First-principles data

compound; space group; functional; mean imaginary part of the interband dielectric function from 800 to 2500 nm
Au2RhIn; P4/mmm; DFT (r2SCAN); 25